Calculations on Ge2Se3Sn2Te [Pm, No. 6] with r2SCAN+rVV10 yield a lowest zone-center optical phonon frequency (negative if imaginary) of 32.08 1/cm.
With PET-OMat-S (machine-learned potential), we obtain for scandium(III) selenide [R-3, No. 148] a lowest zone-center optical phonon frequency (negative if imaginary) of 92.00 1/cm, an average lattice thermal conductivity at 300 K of 3.262 W/(m·K), a κ_L perpendicular to c at 300 K of 3.609 W/(m·K), a phonon thermal conductivity along the c-axis at 300 K of 2.568 W/(m·K) and a Tr(κ_L)/3 at 300 K with zero isotopic mass variance of 3.296 W/(m·K).